First-principles data

a-Al2O3 with an OH site density of 7.2 sites/nm², reaction O-H* + ZnEt2 → O-ZnEt* + C2H6 (ZnEt2 = diethylzinc) at a full inhibitor layer of (dimethylamino)trimethylsilane (bound by SiMe3(NMe2) + H* → SiC3H9* + C2H7N; 2.7 per nm²), less one molecule per cell,, 1.11 nm² surface unit cell, gas-phase pressure of 10 Pa by transition-state theory on HSE06-D3(BJ)//r2SCAN+rVV10 (remark: not checked against measurements; one patch of a glass that a learned potential made; the slab has a lower form; with estimated vibrations) => log10 of the net rate per site in s⁻¹ at 150 °C, ignoring competing reactions 4.4, log10 of the net rate per site in s⁻¹ at 250 °C, ignoring competing reactions 4.3, log10 of the net rate per site in s⁻¹ at 350 °C, ignoring competing reactions 4.2
bare NiAl(110) slab, HfCl4 adsorbed on a full inhibitor layer of butanethiol (bound by BuSH → C4H9S* + ½ H2; 6.5 per nm²), less one molecule per cell,, 0.92 nm² surface unit cell, gas-phase pressure of 10 Pa by transition-state theory on r2SCAN+rVV10 (remark: not checked against measurements; the reference layer relaxed to a lower form; with estimated vibrations) => log10 θeq of the intact molecule at 250 °C, neglecting reactions -9.8
amorphous HfO2 with a surface F density of 6.7 nm⁻², reaction Ru(tmm)(CO)3 → Ru(tmm)(CO)2* + CO (Ru(tmm)(CO)3 = tricarbonyl(trimethylenemethane)ruthenium), 1.19 nm² surface unit cell, gas-phase pressure of 10 Pa by transition-state theory on r2SCAN+rVV10 (remark: this method missed its lab check on sticking probabilities; one patch of a glass that a learned potential made; the slab has a lower form) => Arrhenius Ea of the reaction from the adsorbed state at 250 °C 1.69 eV, log10 of the frequency factor for reaction of the adsorbed molecule in s⁻¹ at 250 °C 12.8, log10 of the forward rate constant from the adsorbed state (s⁻¹) at 250 °C -3.5, log10 of the backward rate constant (s⁻¹) at 250 °C 11.7, lg of the reactive collision probability at the surface at 250 °C -11.9
pristine Cu(110), reaction Ru(EtCp)2 → C14H17Ru* + H* (by C-H scission; Ru(EtCp)2 = bis(ethylcyclopentadienyl)ruthenium), 1.08 nm² supercell by r2SCAN+rVV10 (remark: this method missed its lab check on barriers) => ETS relative to the separated reactants -0.43 eV
OH- and H-passivated Si(100)-(2×1) with one of each on every dimer and the OH groups lined up on a single side of the row, reaction Si-H* + MoCl5 → Si-Cl* + MoHCl4, 1.18 nm² supercell by rev-vdW-DF2//r2SCAN+rVV10 (remark: r2SCAN+rVV10 missed its lab check on barriers; a lower path may exist) => ETS relative to the separated reactants -0.26 eV
pristine Co(0001), bis(acetylacetonato)dicarbonylruthenium adsorbed, 1.47 nm² supercell by rev-vdW-DF2//r2SCAN+rVV10 (remark: this method missed its lab check on desorption; crowded by its periodic images; the adsorbed molecule has a nearly broken bond) => molecular adsorption energy (negative if bound) -1.78 eV
pristine Ru(0001), Co(CO)3(NO) adsorbed, 1.01 nm² supercell by r2SCAN+rVV10 => molecular adsorption energy (negative if bound) -4.16 eV
dehydrated amorphous SiO2 with 1.4 free OH groups per nm² and strained, exposed Si atoms, reaction HfCl4 → HfCl3* + Cl* at a full inhibitor layer of (dimethylamino)trimethylsilane (bound by SiMe3(NMe2) → SiC3H9* + C2H6N*; 0.7 per nm²), 1.45 nm² supercell by ωB97M-V//r2SCAN+rVV10 (remark: not checked against measurements; one patch of a glass that a learned potential made; the slab has a lower form) => ETS relative to the separated reactants -0.27 eV, barrier height measured from the adsorbed state 0.79 eV, change in transition-state energy on inhibition, inhibited minus uninhibited, most favourable site on each surface 0.80 eV, adsorbed-product state energy with respect to the isolated reactants -1.50 eV
bare TiN(100) slab, SiH3(NSi2H6) adsorbed on a full inhibitor layer of aniline (bound by aniline → C6H6N* + ½ H2; 4.5 per nm²), 1.78 nm² surface unit cell, gas-phase pressure of 10 Pa by transition-state theory on rev-vdW-DF2//r2SCAN+rVV10 (remark: not checked against measurements; its electronic state is in doubt; with estimated vibrations) => log10 θeq of the intact molecule at 250 °C, neglecting reactions -9.9
pristine W(110), tetrakis(dimethylamido)hafnium adsorbed on a full inhibitor layer of 1-hexene (bound by BuCHCH2 → C6H11* + ½ H2; 3.4 per nm²), 1.48 nm² supercell by optB88-vdW//r2SCAN+rVV10 (remark: not checked against measurements) => molecular adsorption energy (negative if bound) -1.14 eV
amorphous Si3N4 film surface with NH2 and NH site densities of 4.3 and 4.3 nm⁻², respectively, reaction Ru(tmm)(CO)3 → Ru(tmm)(CO)2* + CO (Ru(tmm)(CO)3 = tricarbonyl(trimethylenemethane)ruthenium) at a full inhibitor layer of octylphosphonic acid (bound by OctPO3H2 + NH2* → PC8H18O3* + NH3; 4.3 per nm²), less one molecule per cell,, 1.16 nm² surface unit cell, gas-phase pressure of 10 Pa by transition-state theory on ωB97M-V//r2SCAN+rVV10 (remark: not checked against measurements; a lower path may exist; a structure isn't fully relaxed; energies may be too low, as the slab itself rearranged; from a constrained structure, not a true saddle; its edge-sharing tetrahedra may be unusually reactive; one patch of a glass that a learned potential made; the final products' energy is unknown; the reference layer relaxed to a lower form; the slab has a lower form; with estimated vibrations) => log10 of the net rate per site in s⁻¹ at 150 °C, ignoring competing reactions -69.8, log10 of the net rate per site in s⁻¹ at 250 °C, ignoring competing reactions -56.5, log10 of the net rate per site in s⁻¹ at 350 °C, ignoring competing reactions -47.4
amorphous MoO3 with 4.1 OH per nm² (a model of molybdenum's native oxide), reaction O-H* + Ru(tmm)(CO)3 → O-Ru(CO)3(tmm·H)* (Ru(tmm)(CO)3 = tricarbonyl(trimethylenemethane)ruthenium) at a full inhibitor layer of butanethiol (bound by BuSH + OH* → C4H9S* + H2O; 4.1 per nm²), less one molecule per cell,, 1.46 nm² cell by r2SCAN+rVV10 (remark: not checked against measurements; from a constrained structure, not a true saddle; one patch of a glass that a learned potential made) => ETS relative to the separated reactants 0.93 eV, barrier height measured from the adsorbed state 1.71 eV, change in transition-state energy on inhibition, inhibited minus uninhibited, most favourable site on each surface 0.88 eV
Cu2O(100) with 5.6 bridging OH per nm² (a model of copper's native oxide), carrying the product of O-H* + Mo(MeCp)(CO)2(NO) → O-Mo(CO)2(NO)* + MeCpH, H2 adsorbed, 1.43 nm² supercell by r2SCAN+rVV10 => dipole moment change per cell upon adsorption (positive end outward = positive) 0.12 e Å, zero-point energy (ZPE) contribution to the adsorption energy 0.15 eV, ΔS_ads (harmonic, 250 °C, 1 bar) -117 J/(mol K)
pristine Rh(111), tetrakis(dimethylamido)hafnium adsorbed on a full inhibitor layer of butanethiol (bound by BuSH → C4H9S* + ½ H2; 7.0 per nm²), 0.99 nm² surface unit cell, gas-phase pressure of 10 Pa by transition-state theory on rev-vdW-DF2//r2SCAN+rVV10 (remark: not checked against measurements; its electronic state is in doubt; r2SCAN+rVV10's magnetism here may be an artefact; with estimated vibrations) => log10 θeq of the intact molecule at 250 °C, neglecting reactions -12.0
bare cubic TaN(100), distorted, MoOF4 adsorbed, 1.54 nm² cell by RPBE//r2SCAN+rVV10 (remark: not checked against measurements; a structure isn't fully relaxed; its electronic state is in doubt; the ideal slab's distortion is peculiar to this cell) => molecular adsorption energy (negative if bound) -4.08 eV
pristine Mo(110), H2 adsorbed on a full inhibitor layer of iodoethane (bound by EtI → C2H5* + I*; 2.6 per nm²), 1.54 nm² supercell by transition-state theory on rev-vdW-DF2//r2SCAN+rVV10 (remark: r2SCAN+rVV10 missed its lab check on layers' densities and losses) => log10 of the molecular desorption rate constant in s⁻¹ at 150 °C 12.0, log10 of the molecular desorption rate constant in s⁻¹ at 250 °C 12.0, log10 of the molecular desorption rate constant in s⁻¹ at 350 °C 11.9, log10 of the molecular desorption rate constant in s⁻¹ at 450 °C 11.9
amorphous WO3 surface bearing 4.1 OH groups per square nanometer, a model of the native oxide on W metal, MoO2Cl2 adsorbed on a full inhibitor layer of butylphosphonic acid (bound by BuPO3H2 + OH* → PC4H10O3* + H2O; 1.4 per nm²), 1.46 nm² supercell by ωB97M-V//r2SCAN+rVV10 (remark: not checked against measurements; includes a rearrangement of the surface; one patch of a glass that a learned potential made) => molecular adsorption energy (negative if bound) -0.70 eV
OH/4H-SiC(0001) (one OH on every first-layer Si), reaction O-H* + Ru(PhEt)(Et-chd) → O-Ru(Et-chd)(PhEt·H)* (Ru(PhEt)(Et-chd) = (1-ethyl-1,4-cyclohexadiene)(ethylbenzene)ruthenium), 0.98 nm² surface unit cell, gas-phase pressure of 10 Pa by transition-state theory on r2SCAN+rVV10 (remark: this method missed its lab check on sticking probabilities; a lower path may exist; crowded by its periodic images; on the hexagonally stacked one of this polytype's two terraces; the product can fall back, so it assumes a further step that takes 1 s; with estimated vibrations) => log10 of the net rate per site in s⁻¹ at 150 °C, ignoring competing reactions -24.1, log10 of the net rate per site in s⁻¹ at 250 °C, ignoring competing reactions -22.4, log10 of the net rate per site in s⁻¹ at 350 °C, ignoring competing reactions -21.2, log10 of the net rate per site in s⁻¹ at 450 °C, ignoring competing reactions -20.4
hydroxylated m-ZrO2(-111) slab carrying 4.5 bridging OH per nm², tetrakis(dimethylamido)zirconium adsorbed on a full inhibitor layer of aniline (bound by aniline + OH* → C6H6N* + H2O; 2.3 per nm²), less one molecule per cell,, 1.33 nm² supercell by transition-state theory on r2SCAN+rVV10 (remark: not checked against measurements; with estimated vibrations) => Arrhenius desorption activation energy of the intact molecule at 250 °C 2.05 eV, log₁₀ of the Arrhenius prefactor for desorption of the intact molecule, in s⁻¹, at 250 °C 25.2, log10 of the molecular desorption rate constant in s⁻¹ at 150 °C 0.8, log10 of the molecular desorption rate constant in s⁻¹ at 250 °C 5.5, log10 of the molecular desorption rate constant in s⁻¹ at 350 °C 8.6
hydroxylated wurtzite ZnO(0001) (5.6 bridging OH/nm²), reaction Hf(NMe2)4 → Hf(NMe2)3* + NMe2* (Hf(NMe2)4 = tetrakis(dimethylamido)hafnium) at a full inhibitor layer of butanethiol (bound by BuSH + OH* → C4H9S* + H2O; 5.5 per nm²), 1.44 nm² surface unit cell, gas-phase pressure of 10 Pa by transition-state theory on r2SCAN+rVV10 (remark: not checked against measurements; from a constrained structure, not a true saddle; the polar slab has an unscreened field; with estimated vibrations) => log10 of the frequency factor for reaction of the adsorbed molecule in s⁻¹ at 250 °C 7.7, log10 of the forward rate constant from the adsorbed state (s⁻¹) at 250 °C -85.7
Mo(cht)(CO)3-dosed a-TiO2, 4.1 OH/nm², i.e. O-H* + Mo(cht)(CO)3 → O-Mo(CO)3(cht·H)*, H2 adsorbed, 1.46 nm² supercell by r2SCAN+rVV10 (remark: one patch of a glass that a learned potential made) => d_min(H_molecule–Ti_surface) 2.64 angstrom, total Bader charge of the adsorbed molecule 0.00 e
pristine Pt(111), reaction Ru(tmm)(CO)3 → Ru(tmm)(CO)2* + CO* (Ru(tmm)(CO)3 = tricarbonyl(trimethylenemethane)ruthenium) at a full inhibitor layer of 3-hexyne (bound by hexyne → C6H9* + ½ H2; 3.0 per nm²), less one molecule per cell,, 1.67 nm² supercell by r2SCAN+rVV10 (remark: not checked against measurements; the top may be a constrained point on the way into the layer) => ETS relative to the separated reactants -0.37 eV, change in transition-state energy on inhibition, inhibited minus uninhibited, most favourable site on each surface 3.33 eV
non-crystalline RuO2 skin on Ru(0001) carrying 3.8 OH groups per nm² (native oxide of ruthenium, modelled), reaction [C4H11O3P]* + Ru(tmm)(CO)3 → [C4H11O3P]Ru(tmm)(CO)2* + CO (Ru(tmm)(CO)3 = tricarbonyl(trimethylenemethane)ruthenium) at a full inhibitor layer of butylphosphonic acid (bound by BuPO3H2 + OH* → PC4H10O3* + H2O; 3.8 per nm²), less one molecule per cell,, 1.57 nm² supercell by rev-vdW-DF2//r2SCAN+rVV10 (remark: not checked against measurements; its electronic state is in doubt; one patch of a glass that a learned potential made; the reference layer relaxed to a lower form) => adsorbed-product state energy with respect to the isolated reactants 0.98 eV